BaMgAu in P4/nmm by r²SCAN → density of states within about 0.2 eV of the Fermi energy 0.684 states/eV per atom, directionally averaged bare plasma frequency 4.059 eV, unscreened plasma energy in the basal plane 4.453 eV, c-axis Drude plasma frequency 3.123 eV, direction-averaged resistivity scaling figure of merit (ρ_0λ) 16.20 10⁻¹⁶ Ω m², resistivity–mean free path product in the basal plane 13.75 10⁻¹⁶ Ω m²
ScRhNiGa in F-43m by LAK → density of states within about 0.2 eV of the Fermi energy 0.771 states/eV per atom, avg. Fermi velocity v_F 3.698 10⁵ m/s
SrZn4Si3 in P4/mmm, lattice fixed to that of CaZn4Si3 by optB88-vdW → density of states within about 0.2 eV of the Fermi energy 0.214 states/eV per atom
In4BN2Sb3 in R3m by GGA-PBEsol (remark: doubtful) → density of states within about 0.2 eV of the Fermi energy 0.350 states/eV per atom
LiRuGa2 in Fm-3m by MS2 → density of states within about 0.2 eV of the Fermi energy 0.422 states/eV per atom, avg. Fermi velocity v_F 7.057 10⁵ m/s
Sc3InS in Pm-3m by LAK → density of states within about 0.2 eV of the Fermi energy 0.550 states/eV per atom
ordered In0.2Ga0.8As0.6Sb0.4 in R3m by LDA → density of states within about 0.2 eV of the Fermi energy 0.033 states/eV per atom
Y2IrNi3 in R-3m by HISS → density of states within about 0.2 eV of the Fermi energy 0.561 states/eV per atom
SrNiAuCd in R3m, biaxially strained by +1.5% in the (11-20) plane by TASK → density of states within about 0.2 eV of the Fermi energy 0.371 states/eV per atom, avg. Fermi velocity v_F 6.095 10⁵ m/s
Ag2Ga2S3Te in P3m1 by HSE06+D3(BJ) → density of states within about 0.2 eV of the Fermi energy 0.142 states/eV per atom
ScHfTi2C4 in P2/m by WC → density of states within about 0.2 eV of the Fermi energy 0.284 states/eV per atom
LaAuAl3 in I4mm by HSE → density of states within about 0.2 eV of the Fermi energy 0.210 states/eV per atom